Task: estimate the r2SCAN+rVV10 result for a (100)-oriented surface of orthorhombic Bi1 Na1 Zn1 [Pnma].
Answer: surface energy 0.5 J/m²

Task: estimate the DFT-r2SCAN result for Sc4Mn4Si7 [I4/mmm].
Answer: density 4.41 g/cm³, energy above competing phases 16 meV/atom, cohesive energy 4.73 eV/atom and states at Fermi level 0.36 per eV per atom
Measurements on it find a density of 4.44 g/cm³ (Zr4Co4Ge7 type, X-ray density, X-ray diffraction).